DFT results

compound  symmetry  system  theory  remark  surface energy [J/m2]
Na6PbO5 (sodium lead oxide)  I4mm  (1 0 0) facet, 3.9 Å thick film  DFT (PBE)  -  0.93
α-PbO2-type stannic oxide  -  (0 0 1) facet, 10.5 Å thick film  MACE-MPA-0 (machine-learned potential)  -  1.39
platinum dialuminide  I4/mcm  (1 0 0) facet, 12.2 Å thick film  DFT (PBEsol)  doubtful: it includes the strain energy of another functional's geometry  1.53
rock-salt lithium hydride  -  (0 0 1) facet, 22.1 Å thick film  SevenNet-0 (machine-learned potential)  -  0.11
InAl2As3 (indium aluminum arsenide)  I-4m2  (1 0 0) facet, 8.2 Å thick film  PET-MAD-S 1.6 (machine-learned potential)  -  0.72
Sn2Si3C4Ge  P3m1  (11-20) facet, 6.9 Å thick film  DFT (PBEsol)  doubtful: it includes the strain energy of another functional's geometry  1.28
FeCo5 intermetallic  P2/m  (0 0 1) facet, 6.0 Å thick film  DFT (PBEsol)  -  2.51
L12 Zn3Ti  Pm-3m  (1 1 1) facet, 17.8 Å thick film  WC  doubtful: it includes the strain energy of another functional's geometry  1.59